Q: What does r2SCAN+rVV10 give for a 5-atom Mn cluster on β-Si3N4(10-10) with 4.5 NH2 and 4.5 NH per nm² (lowest form found, unreacted with the surface) (remark: this method missed its lab check; may include a change of the surface itself)?
A: The energy to detach one atom as an isolated adatom is 1.44 eV.